{"compound": "SrHf4Se8", "space_group": "R-3m, rhombohedral", "method": "r2SCAN+rVV10", "unscreened plasma frequency [eV]": 2.99, "vF,rms [×10⁵ m/s]": 5.43, "resistivity–mean free path product (ρλ) [×10⁻¹⁶ Ω m²]": 30.6, "ħω_p,min [eV]": 1.00, "maximum Drude plasma frequency [eV]": 3.60, "resistivity scaling figure of merit ρλ for the best axis [×10⁻¹⁶ Ω m²]": 21.3}
{"compound": "Pd3Pt2Au3", "space_group": "Immm, orthorhombic", "method": "r2SCAN", "unscreened plasma frequency [eV]": 5.43, "vF,rms [×10⁵ m/s]": 4.21, "resistivity–mean free path product (ρλ) [×10⁻¹⁶ Ω m²]": 9.07, "ħω_p,min [eV]": 4.99, "maximum Drude plasma frequency [eV]": 5.68, "resistivity scaling figure of merit ρλ for the best axis [×10⁻¹⁶ Ω m²]": 8.58}